Formula & Space group & Method & Rigidity modulus [GPa] & Elastic modulus [GPa] & Poisson's coefficient ν & ρ [g/cm³] & Modulus of hydrostatic compression [GPa] & Universal anisotropic index & experimental value \\
\hline
Mn$_{2}$Pd$_{3}$Sn & C2/m, No. 12 & r²SCAN & 44.3 & 120 & 0.36 & 9.56 & 137 & 2.8 & - \\
GdSi2 & I41/amd & r²SCAN & 27.3 & 74.3 & 0.36 & 6.08 & 88.4 & 1.5 & density 6.19 g/cm³ (tetragonal, theoretical density) \\
La$_{5}$Sn$_{3}$I & P6$_{3}$/mcm, No. 193 & r²SCAN & 30.8 & 77.1 & 0.25 & 6.57 & 50.7 & 0.14 & - \\
Sc$_{4}$CoRh$_{2}$Zn & R$\bar{3}$m, No. 166 & r²SCAN & 50.9 & 133 & 0.31 & 6.30 & 116 & 0.01 & - \\
Sr$_{2}$Ni$_{4}$Ga$_{3}$Sn & P$\bar{4}$m2, No. 115 & r²SCAN & 31.3 & 83.6 & 0.34 & 6.68 & 85.0 & 0.43 & - \\
FeTe$_{3}$O$_{7}$Cl & P2$_{1}$/c, No. 14 & r2SCAN+U+rVV10 & 22.4 & 56.4 & 0.26 & 4.87 & 37.9 & 0.49 & - \\
Mg$_{2}$HfIr$_{3}$ & Cmmm, No. 65 & r²SCAN & 94.9 & 242 & 0.28 & 14.3 & 181 & 0.13 & - \\
Sc$_{6}$C$_{2}$AsSe$_{3}$ & C2/m, No. 12 & r²SCAN & 74.2 & 180 & 0.21 & 4.72 & 105 & 0.08 & - \\